DD-r2SCANH predicts that AlGaAs2O8 (I-4m2) has a calculated band gap E_g of 5.72 eV.
hybrid DFT (HSE06) predicts that TiHgCu2Se2Te2 (Fmm2, no. 42) has a calculated band gap E_g of 0.71 eV.
DFT (r2SCAN) predicts that Pd2B (Pnnm, no. 58) has a calculated band gap E_g of 0.00 eV.
hybrid DFT (HSE06) predicts that BeCd4SeTe4 (I-4m2, no. 119) has a calculated band gap E_g of 1.62 eV.
hybrid DFT (HSE06) predicts that W3V2Ti2 (R-3m, no. 166) has a calculated band gap E_g of 0.00 eV.
vdW-DF3-opt1 gives AlKSbH (R3m, no. 160) a calculated band gap E_g of 1.70 eV.
HISS predicts that Ga4Al3N7 (R3m) (on the lattice of Sc4Al3N7) has a calculated band gap E_g of 2.83 eV.
hybrid DFT (HSE06) gives HgZn3Se2Te2 (P3m1) (+3% uniaxial strain along [11-20], other dimensions held) a calculated band gap E_g of 0.48 eV.
DFT (PBEsol) gives Pb2IrO3 (Immm) a calculated band gap E_g of 0.00 eV.
DFT (r2SCAN) gives Y3Sc2GaN6 (C2/m) (on the lattice of Y3Sc2InN6) a calculated band gap E_g of 0.95 eV.
rSCAN gives ZrSnTe (P4/nmm) a calculated band gap E_g of 0.00 eV.
hybrid DFT (HSE06) predicts that Zn4Cu2GeSi (P-6m2, no. 187) (constrained to the Rh2Zn4GeSi lattice) has a calculated band gap E_g of 0.00 eV.
PBE0 gives AgAl2AsSe2 (I-4m2) a calculated band gap E_g of 2.56 eV.
DD-r2SCANH+SOC gives CsKAuP (Ama2) (on the lattice of RbKAuP) a calculated band gap E_g of 1.90 eV.
MS-B86bl gives AlB3N4 (Cm, no. 8) (+1.6% strain along the [100] axis, no transverse cell relaxation) a calculated band gap E_g of 2.94 eV.
MS2 predicts that SnSc2GeO7 (Cm, no. 8) has a calculated band gap E_g of 4.02 eV.